Computed values

When a pair of neutral Si and Br atoms in vacuum (lowest electronic state found, relative to the separated-atom limit) is calculated with scalar-relativistic MP2 (remark: not checked against measurements), the interaction energy (0.2 Å apart) is 9277.6 eV, the interaction energy (0.25 Å apart) is 5783.3 eV, the interaction energy (0.3 Å apart) is 3757.1 eV, the interaction energy (0.35 Å apart) is 2554.1 eV, the interaction energy (0.4 Å apart) is 1814.8 eV and the interaction energy (0.45 Å apart) is 1339.6 eV.

We ran scalar-relativistic LDA on a pair of neutral Si and Ga atoms in vacuum (lowest electronic state found, relative to the separated-atom limit) (remark: not checked against measurements) and found that its interaction energy (1.1 Å apart) is 40.76 eV, its interaction energy (1.2 Å apart) is 26.62 eV, its interaction energy (1.3 Å apart) is 17.11 eV, its interaction energy (1.4 Å apart) is 10.54 eV, its interaction energy (1.5 Å apart) is 5.990 eV and its interaction energy (1.6 Å apart) is 2.861 eV.

We ran scalar-relativistic LDA on a pair of neutral C and S atoms in vacuum (lowest electronic state found, relative to the separated-atom limit) (remark: not checked against measurements) and found that its interaction energy (0.07 Å apart) is 12342.3 eV, its interaction energy (0.1 Å apart) is 7310.6 eV, its interaction energy (0.125 Å apart) is 5140.4 eV, its interaction energy (0.2 Å apart) is 2309.8 eV, its interaction energy (0.25 Å apart) is 1503.1 eV and its interaction energy (0.3 Å apart) is 1011.0 eV.

When a pair of neutral Rb and Tc atoms in vacuum (lowest electronic state found, relative to the separated-atom limit) is calculated with scalar-relativistic ωB97M-V (remark: not checked against measurements; the basis may hold a barely bound electron too tightly), the interaction energy (0.35 Å apart) is 6556.0 eV.